DFT results

Calculations on AuAg₉InSn (No. 6) with PBEsol yield a formation energy from the elements of 0.0 eV/atom. Calculations on ordered PbS₀.₅Se₀.₅ (No. 156) with PBEsol (remark: doubtful) yield a formation energy from the elements of -0.4 eV/atom. With PET-OMat-S (machine-learned potential), we obtain for ZnSiS3 (R3c) a formation energy from the elements of -0.4 eV/atom. With PET-OMat-S (machine-learned potential), we obtain for PtMoS₂Te₂ (No. 156) (remark: doubtful: it includes the strain energy of another functional's geometry) a formation energy from the elements of -0.2 eV/atom.